Computed values

Al2Pt4LaMg in R-3m, No. 166 by PET-OMAD-S (machine-learned potential) -> formation enthalpy -0.97 eV per atom
PtHfGe in Pnma, No. 62, (001) surface plane, 11.5 Å thin film by r2SCAN -> surface formation energy 2.15 J m⁻²
GaCo3Fe2 in P-3m1, No. 164 by PET-OMat-S (machine-learned potential) -> elastic tensor component C44 70.80 GPa, polycrystalline Poisson's ratio ν (Hill average) 0.305, polycrystalline longitudinal sound velocity 5.902 km/s, aggregate shear-wave velocity VS 3.124 km/s, Debye temperature from elastic wave velocities 458.6 K
Mg5STe4 in I-4m2, No. 119, (100) surface plane, 4.5 Å thin film by HSEsol (remark: doubtful: the cells may differ in a second way, such as a distortion that only some of them made, so their differences needn't come from the stated change) -> calculated Eg 3.10 eV
Mo2W5Nb in C2/m, No. 12 by LDA -> density of states within about 0.4 eV of the Fermi energy 0.492 states/eV per atom
Co3PtCu3 in R3m by EAM (force field) (remark: without LO-TO splitting) -> highest phonon wavenumber at q = 0 (without LO–TO splitting) 289 cm^-1
In2Ga3Al3N8 in Cm, neutral Al-on-Ga antisite (site 2 of 3), 32-atom cell by revM11 -> calculated largest gap near EF 8.460 eV, calculated electronic gap between occupied and empty levels 8.460 eV
defect chalcopyrite Al2HgS4, aluminum-site germanium (site 2 of 2), 1 out of 16 by AM05 -> net magnetic moment of the simulation cell (spin only) 0.907 μ_B, maximum atom-resolved spin moment 0.173 μ_B
ReUB4 in Cmmm, No. 65 by LDA -> density of states within about 0.4 eV of the Fermi energy 0.737 states/eV per atom
TaSrF7 in P21/m, No. 11, (010) surface plane, 7.2 Å thin film by HSE06 -> electron affinity (EA) 2.92 eV
MoTa3 in Pmma, No. 51 by PET-OMat-S (machine-learned potential) -> formation enthalpy -0.09 eV per atom
RhCoZnAl in F-43m by r2SCAN -> formation enthalpy -0.50 eV per atom